DFT results

| compound | space group | case | functional | remark | result |
|---|---|---|---|---|---|
| free-standing TiO2(110) thin film (rutile, P42/mnm, 6 cation layers) | - | 2×1 cell, bare, doped with 2 Sc for Ti and 1 O vacancy per 38 Å² cell, dopants in the outermost cation layer | r²SCAN+rVV10 | not checked against measurements | solution energy (taking up bixbyite Sc2O3 and giving off rutile TiO2) 0.755 eV per Sc; doping-induced shift of the dopant-side vacuum level relative to the far-side vacuum level -0.67 eV |
| reaction Cu(hfac)(vtms)(g) + 1/2 CH3CH(CH3)OH(g) → Cu(s) + Hhfac(g) + vtms(g) + 1/2 CH3C(CH3)O(g) | - | Hhfac: hexafluoroacetylacetone (enol), hfac: hexafluoroacetylacetonate, vtms: vinyltrimethylsilane, SiC5H12 | optB88-vdW//rev-vdW-DF2 | this method missed its lab check, putting depositions too far uphill | electronic reaction energy ΔE_r 0.42 eV; Gibbs free energy change at 200 °C for gaseous reactants and products each at 1 bar -0.57 eV; Gibbs free energy change at 300 °C for gaseous reactants and products each at 1 bar -0.75 eV; Gibbs free energy change at 400 °C for gaseous reactants and products each at 1 bar -0.94 eV |
| α-quartz SiO2 | P3221 | vacancy of O next to interstitial H, net spin 1 μB at charge 0 and 0 μB at charge -1, in a metastable form at charge 0 | DD-r²SCAN | one charge is never the lowest (negative U); such values missed their lab check | energy released on relaxing charge state 0 from the equilibrium geometry of charge state -1 to its own 2.46 eV; energy released on relaxing charge state -1 from the equilibrium geometry of charge state 0 to its own 2.79 eV |
| short-circuited TiN(111)/Pca2_1-ZrO2(001)/TiN(111) heterostructure with each electrode terminated by its Ti plane | - | 8 cation planes thick, rock-salt TiN strained to fit the film, abrupt single-domain model, polarization counted from cubic fluorite, with 1/2 N added for each outermost cation at its top interface, at the bottom electrode | LDA on r²SCAN+rVV10 geometries | the same calculation in r2SCAN+rVV10 missed its lab check; a band edge is near the Fermi level in r2SCAN+rVV10, so carriers may spill into the film; electrons in the film probably pin an interface's barrier; includes any change in the interface's bonding | change in the interfacial barrier E_C − E_F on ferroelectric switching (P away from minus toward the electrode) 0.52 eV |
| CO on a GaAs(110) slab terminated by one OH per top Ga atom and one H per top As atom | - | coverage 0.74 per nm², reacted: CHO2 (with OH from the surface, on Ga) | RPBE-D3//r²SCAN+rVV10 | not checked against measurements; the surface is metastable, as it has a lower form; other products may be lower | adsorption energy with surface reaction, referenced to the gas-phase molecule (exothermic negative) -0.92 eV |
| anatase titanium(IV) oxide | I4_1/amd, no. 141 | substitutional N on the O site (NO), net spin 2 μB at charge +3 and 1 μB at charge +2, in a metastable form at charge +3 | HSE06 | one charge is never the lowest (negative U); one vibration describes it poorly; such barriers missed their lab check, and real ones can be far lower | electron capture barrier E_b (classical, CCD, initial charge state q = +3) 0.20 eV; Marcus activation energy for electron capture by the defect in charge state +3 0.10 eV |
| *Al(CH3)3 → *Al(CH3)2 + *CH3 on RhAl(110) (Al/Rh-terminated, Rh precoverage 15.8 nm⁻²) | - | 1.01 nm² cell | r²SCAN+rVV10//rev-vdW-DF2 | the same calculation in rev-vdW-DF2 missed its lab check on clean surfaces' barriers; only an estimate, as no saddle converged; further bonds break past the saddle | transition-state energy referenced to the vapour-phase reactant -2.68 eV |
| alpha-quartz germanium(IV) oxide | P3_121, no. 152 | substitutional Mg on the Ge site (MgGe), charge +2, spin 2, about C1 symmetry | HSE06 | a lower, rearranged state exists; the ground state is unsure | spin population summed over all Ge atoms -0.04 electrons; spin population summed over all Mg atoms -0.01 electrons; spin population summed over all O atoms 4.05 electrons |
| InAl3P4 | P-43m, no. 215 | substitutional Na on the In site (NaIn), an ordered alloy | DD-RSH-CAM | - | (+/0) defect level above the top of the valence band 0.37 eV; (+/0) defect level below the bottom of the conduction band 2.18 eV; (0/−) defect level above the top of the valence band 0.81 eV; (0/−) defect level below the bottom of the conduction band 1.74 eV; (−/2−) defect level above the top of the valence band 1.19 eV; (−/2−) defect level below the bottom of the conduction band 1.36 eV |
| cadmium(II) telluride | - | substitutional Na on the Cd site (NaCd), in its lowest form at each charge | HSE06 | not checked against measurements | formation energy relative to the unstrained crystal at -1.5% hydrostatic volume strain, charge -1, Fermi energy at the valence band edge 27 meV; formation energy relative to the unstrained crystal at +1.5% hydrostatic volume strain, charge -1, Fermi energy at the valence band edge -30 meV; strain-induced shift in formation energy under -2% in-plane biaxial strain on (001), q = -1, E_F = E_VBM -39 meV; strain-induced shift in formation energy under +2% in-plane biaxial strain on (001), q = -1, E_F = E_VBM -128 meV; change in defect formation energy at -1% strain under uniaxial stress along [110], charge state -1, Fermi level at the VBM -35 meV; change in defect formation energy at +1% strain under uniaxial stress along [110], charge state -1, Fermi level at the VBM -32 meV |
| clean (10-10) facet of AlN | - | ordered monolayer of the thiol C6H5F9S (R-SH → RS* + H*, R = 1H,1H,2H,2H-perfluorohexyl, H* on a surface anion), 2.16 molecules per nm², 1 per cell | r²SCAN+rVV10 on rev-vdW-DF2 geometries | this kind of calculation missed its lab check; such changes were mostly too negative | coating-induced vacuum level shift without band bending -0.16 eV |
| adsorbate-free Ru(0001) | - | Hf atom (bonded to H, 6 C and 2 Cl, and to 3 Ru of the surface) of intact adsorbed HfCp2Cl2, coverage 0.99 per nm² | r²SCAN on r²SCAN+rVV10 geometries | partly dissociated, with a bond stretched by over 18% | Hf Bader charge (ground state) 1.93 e; net Bader charge of the core-ionized hafnium atom, core-hole charge included 1.61 e; adsorbate Bader electron gain in the core-hole state (overstates charge transfer) 1.11 |
| monoclinic (P21/c) HfO2 with Y on 12.5% of the cation sites and compensating vacancies on 3.12% of the O sites | - | clamped to the polar phase's (001) plane at -2% biaxial strain, in its own lowest orientation, one quasi-random Hf28Y4O62 cell | r²SCAN+rVV10 | not checked against measurements | ε_r^S (static, mean) 16.4; static relative permittivity perpendicular to the film plane, strain held fixed, long axis along the normal and twofold axis lying in the plane 14.8; mean electronic dielectric constant 4.48; minimum principal value of the static relative permittivity tensor at fixed strain 14.4; intermediate principal clamped static permittivity ε^S 16.9; maximum principal value of the clamped static dielectric tensor (constant strain) 17.8 |
| Pb substituting for Al at the Σ9 (221)[1-10] symmetric tilt grain boundary in fcc Al | - | one Pb atom per 0.48 nm² of boundary, pulled along its normal at 0 K with the lateral lattice held, 80-site bicrystal 5.6 Å across at its narrowest with boundaries 14 Å apart, strain counted from the clean bicrystal's length, tension positive | RPBE | - | normal stress σ at a strain of 16.5% 4.3 GPa |
| amorphous Y2O3 | - | reaction Y-O + H2 → Y-H + H-O of one molecule with one Y-O bond, at one 2.28 Å bond picked for a low product, with the attacked Y bonded to 6 O, and the leaving O to 4 Y at angles of 89°, 100° and 134° to the bond | rev-vdW-DF2 on r²SCAN+rVV10 geometries | the same calculation in r2SCAN+rVV10 missed its lab check on reaction energies; a learned potential made the glass; other bonds change too; the search is unsure in glasses with a metal; the attacked bond doesn't fully break | product-state energy with the free molecule plus empty glass as the zero of energy (negative = more stable) 0.02 eV |
| 4H-carborundum | P6_3mc, no. 186 | pair made of substitutional vanadium on the Si site and substitutional S on the C site, 4H polytype, charge +1, spin 1, on the quasi-cubic site of C and the quasi-cubic site of Si, about C3v symmetry, nucleus: C with 3 Si at 1.84 to 1.85 Å and 1 V at 1.98 Å, 1.98 Å from the atom with the most spin, mean of 3 alike | r²SCAN on HSE06 geometries | in a test radical the isotropic part was over 25% off the all-electron value | isotropic ¹³C hyperfine coupling constant -8.82 MHz; dipolar part of the ¹³C hyperfine interaction, (A∥ − A_iso)/2 1.73 MHz |
| monoclinic hafnium(IV) oxide | - | pair made of substitutional Lu on the Hf site and substitutional C on the O site (LuHf–CO), charge 0, spin 1/2, on the O site with 3 Hf at a mean 2.08 Å, about C1 symmetry, nucleus: Hf with 6 O at 2.07 to 2.27 Å and 1 C at 2.22 Å, 2.22 Å from the atom with the most spin | PBEsol on HSE06 geometries | the isotropic part lacks core polarization | A_iso(¹⁷⁷Hf) -15.3 MHz; ¹⁷⁷Hf anisotropic hyperfine parameter b (A∥ = a + 2b) 1.33 MHz |
| α-In2Se3-type In2SSe2 monolayer ordered S-In-Se-In-Se upward | - | the polar form is the one with its fourfold metal below, in a form with sixfold metals and the middle anion centred (AbCaB), on its own relaxed lattice | r²SCAN+rVV10 | not checked against measurements | energy relative to the polar phase -9.31 meV per 5-atom cell |
| Al(N(CH3)2)2(Me-amd) on Al/Ru-terminated RuAl(110) | - | Me-amd: N,N'-dimethylacetamidinate | r²SCAN+rVV10//rev-vdW-DF2 | the same calculation in rev-vdW-DF2 missed its lab check on binding energies; the slab's lower magnetic state isn't used | G_ads (harmonic), 10 Pa, 200 °C -1.21 eV; G_ads (harmonic), 10 Pa, 300 °C -0.82 eV; G_ads (harmonic), 10 Pa, 400 °C -0.43 eV |
| W | Im-3m | Al-O pair (Al on W's site and interstitial O), 108-site supercell | r2SCAN | not checked against measurements; the interaction reaches far, so further shells and periodic images may matter; only an order of magnitude, with no vibrational entropy | common logarithm of the equilibrium pair formation constant at 100 °C (pairs over the product of unbound solutes, each normalised per host atom, at infinite dilution) 20.8; common logarithm of the equilibrium pair formation constant at 400 °C (pairs over the product of unbound solutes, each normalised per host atom, at infinite dilution) 11.5 |
| amorphous In-Ga-Zn-O (In:Ga:Zn = 1:4:1) | - | O atom (bonded to 3 Ga; 3.63 Å from the defect) at an O vacancy holding one H (charge -1; as H on metal; the missing O was bonded to 2 Ga and 1 Zn; nearest metals Zn at 1.6 Å, Ga at 1.7 Å, Ga at 1.9 Å, Ga at 3.2 Å and Ga at 3.2 Å) | r2SCAN | not checked against measurements; a learned potential made the glass; metals trap two of the electrons, and in HSE06 such forms are almost never as stable as charge +1; without the cell's charged background, about 0.2 eV higher per unit of positive charge; with the core hole its sign may differ | initial-state O 1s core-level shift (CLS) from the mean O binding energy in the defect-free film 0.85 eV; initial-state O 1s core-level binding energy shift relative to the same atom in the defect-free structure -0.04 eV |
| the gas-phase ligand exchange Ir(EtCp)(CO)2 + AlCl3 → IrCl(CO)2 + Al(EtCp)Cl2 | - | - | PBE0-D3(BJ)//ωB97X-D3(BJ) | not checked against measurements | enthalpy change at 298 K from the separated reactants to the singlet activated complex of step 1 of 2 30.4 kJ mol⁻¹ |
| Al3Hf | I4/mmm, no. 139 | free-standing (001) slab, 0.66 nm thick,, D022 structure, 3 atomic layers, both faces Al-terminated | r2SCAN | - | relaxed interlayer spacing d_1,2 (layers numbered from the top) 2.104 Å; relaxed interlayer spacing d_2,3 (layers numbered from the top) 2.104 Å |
| HfZrO4 | Pc | C on O's site next to Mg on Hf's site, polar orthorhombic phase, Hf and Zr in alternate (001) planes, charge +1, spin 1/2, on the O site with 2 Hf and 1 Zr at a mean 2.11 Å, about C1 symmetry, nucleus: O with 1 Mg at 2.03 Å, 2 Zr at 2.15 to 2.17 Å and 1 Hf at 2.22 Å, 3.22 Å from the atom with the most spin | DD-PBE0 on HSE06 geometries | this charge is never the stable one | ¹⁷O hyperfine coupling (A_xx + A_yy + A_zz)/3 -8.22 MHz; anisotropic part b of the ¹⁷O hyperfine interaction (A∥ = a_iso + 2b) -2.10 MHz; ¹⁷O C_Q 1.36 MHz; Voronoi spin population of the atom 0.019 electrons |
| molybdenum monocarbide | P-6m2, no. 187 | substitutional Rh on the C site (RhC), rich limits set by the pure elements or spontaneous vacancies, ignoring other compounds | PBEsol on r²SCAN geometries | not checked against measurements | solution energy of Rh under Mo-rich conditions, relative to bulk Rh 6.09 eV; solution energy of Rh under C-rich conditions, relative to bulk Rh 6.54 eV |
| titanium | P6_3/mmc, no. 194 | Cr_Ti at the unstable stacking fault along the 1/3[-12-10] slip path on (10-10) | RPBE on r²SCAN geometries | not checked against measurements | E_seg at the site nearest the fault plane, negative for binding -0.072 eV |
| hydroxyl-terminated α-Al2O3(0001) at a bridging OH coverage of 15.3 nm⁻² | - | Al atom (bonded to 3 C, and to O of the surface) of intact adsorbed Al2Me6, coverage 0.73 per nm² | r²SCAN ΔSCF on r²SCAN+rVV10 geometries | its lab check passed, but had no case like this; partly dissociated, with a bond stretched by over 18%; its calibration, in a metal, may not carry over | Al 2p3/2 core-level binding energy (CLBE, from the surface's pre-adsorption vacuum level, aligned to one measured peak) 77.20 eV |
| amorphous Ga2O3 | - | O atom (bonded to 3 Ga; 3.62 Å from the defect) at interstitial H (charge -1; as a hydroxyl; nearest metals Ga at 2.3 Å, Ga at 2.5 Å, Ga at 2.7 Å, Ga at 2.8 Å and Ga at 3.0 Å) | LAK on r²SCAN geometries | such values missed their lab check; a learned potential made the glass; metals trap two of the electrons; includes a lasting rearrangement of the glass | ¹⁷O C_Q 5.56 MHz |
| a bilayer of GaSe-type Ga2SSe (Se-Ga-Ga-S from the bottom) on GaSe sliding from AbbA BccB to AbbA CaaC stacking | - | sites lettered from the bottom, anions in capitals, strained to a common lattice | LDA | not checked against measurements | cell parameter a 3.662 Å; electrostatic potential step change (top − bottom, in vacuum) 60.6 mV; out-of-plane 2D switchable polarisation (magnitude of ΔP_z/2) 0.268 pC/m; sliding barrier (out of AbbA CaaC stacking) 13.82 meV per unit cell; sliding barrier per area (out of AbbA CaaC stacking) 1.190 meV/Å²; sliding barrier (out of AbbA BccB stacking) 13.32 meV per unit cell |
| NH2/NH-terminated β-Si3N4(0001) (6.0 and 6.0 nm⁻², respectively) | - | etch step (*N)2(*NH)Si(NH2) + HCl(g) → (*N)2(*NH)SiCl + NH3(g) (HCl replacing NH2), 1.50 nm² cell | r²SCAN+rVV10 | this method missed its lab check on barriers; a higher saddle may lie on the way; the saddle covers only a later part of the step; the saddle covers only part of the step | reverse activation barrier relative to the adsorbed products 1.50 eV |
| distorted form of the adsorbate-free c-TaN(100) surface | - | N atom (bonded to 2 C and Si) of intact adsorbed SiH3(NiPr2), coverage 0.65 per nm² | RPBE ΔSCF on r²SCAN+rVV10 geometries | its lab check passed, but had no case like this; the thin slab distorts; the surface is metastable, as it has a lower form; the slab is probably too thin, so it may be 0.4 eV off; at best metastable, as a reacted form is lower; the hole is probably overscreened in this small cell | N 1s binding energy (referenced to the Fermi level, calibrated to one measured line) 399.05 eV; N 1s binding energy shift relative to the substrate peak 0.60 eV |
| amorphous In-Ga-Zn oxide (In:Ga:Zn = 2:1:1) | - | O atom (of a hydroxyl; neighbours In at 2.08 Å (which has 6 O), In at 2.29 Å (6 O), In at 2.51 Å (7 O); H at 0.982 Å; 0.98 Å from the defect) at interstitial H (charge +1; as a hydroxyl; nearest metals Zn at 2.5 Å, In at 2.5 Å, Ga at 2.7 Å, In at 2.7 Å and In at 2.9 Å), 1 eV broadening, energy scale calibrated to ZnO's measured peak | r²SCAN with a full core hole | not checked against measurements; a learned potential made the glass; includes a lasting rearrangement of the glass | O K-edge XANES peak height (absolute cross section, peak 1 of 2) 0.77 Mb; O K-edge XAS intensity at the top of peak 2 of 2 (as a cross section) 1.20 Mb |